Formula, Symmetry, Case, Theory, Result
NaSr2AcTe4, P2/m, -, DFT (PBEsol), volume per atom 35.8 Å3/atom
In2AlP2As, I-4m2, +1.6% biaxial strain in the (001) plane, GFN1-xTB (tight binding), elastic strain energy 2.636 meV per atom; mean in-plane normal stress in the tension-positive convention 1.054 GPa
potassium actinium telluride KAcTe2, R-3m, -, r2SCAN+D3(BJ)-ATM, ⟨ε∞⟩ 5.154; directionally averaged long-wavelength refractive index 2.270; birefringence Δn (ne − no) -0.274
RbMgSbCl6, P312, -, PET-OMAD-S (machine-learned potential), lowest ω_opt(Γ) (< 0 if imaginary) 25.89 cm^-1